Calculated properties

Calculations on the SiSiSi adsorbate on Ru(0001) with rev-vdW-DF2 (remark: this method missed its lab check; an adsorbate's atoms are at most weakly bonded to each other; some starts fell apart, so it may be short-lived) yield a formation energy (against SiH4(g) and H2(g)) of -3.55 eV.